{"formula": "tetragonal Ba₃In₂O₅F₂", "sg": "#139", "xc": "r²SCAN+rVV10", "magnetic moment per atom [Bohr magnetons per atom]": 0.00}
{"formula": "tetragonal UFeIr₂", "sg": "#123", "case": "(001) surface plane", "xc": "r2SCAN meta-GGA", "surface energy [J m⁻²]": 2.37}
{"formula": "zircon LuVO₄", "case": "ion: H, by: interstitial, directions: 1", "xc": "a search for hops corrected in HSE06 (with a learned potential, which alone relaxed some or all structures)", "HSE06 migration barrier of interstitial H along the lowest-energy path [eV]": 0.359}
{"formula": "trigonal BaSiTeO₆", "sg": "#149", "xc": "HSE06 hybrid DFT", "calculated E_g^dir [eV]": 5.62}
{"formula": "orthorhombic GdBiSe₃", "sg": "#62", "case": "(101) surface plane, against: GaAs", "xc": "band alignment (HSE06, as a correction to r²SCAN+rVV10)", "electron injection barrier from GaAs at the most stable face (HSE06) [eV]": -0.34, "VBO for holes coming from GaAs (HSE06, most stable face) [eV]": 0.82, "HSE06 limiting barrier height for carriers from GaAs [eV]": -0.34}
{"formula": "rhombohedral Bi₆UO₁₂", "sg": "#148", "xc": "DD-r²SCANH with spin-orbit coupling", "calculated band-gap energy [eV]": 3.30}
{"formula": "orthorhombic Ba₈Pt₅", "sg": "#38", "xc": "r²SCAN+rVV10", "magnetic moment per atom [Bohr magnetons per atom]": 0.00}
{"formula": "cubic HgGa₂O₄", "sg": "#227", "xc": "r2SCAN meta-GGA", "magnetic moment per atom [Bohr magnetons per atom]": 0.00}